Calculated properties

1. wurtzite AlN, Zr-for-Al substitution complexed with an Y-for-Al substitution (ZrAl–YAl), charge 0, spin 1/2, about Cs symmetry, nucleus: N with 2 Al at 1.82 Å, 1 Zr at 2.14 Å and 1 Y at 2.17 Å, 2.14 Å from the atom with the most spin: r2SCAN on HSE06 geometries (remark: in a test radical the isotropic part was over 25% off the all-electron value) a_iso(¹⁴N) 0.07 MHz, nitrogen-14 anisotropic hyperfine parameter (A∥ − a)/2 2.25 MHz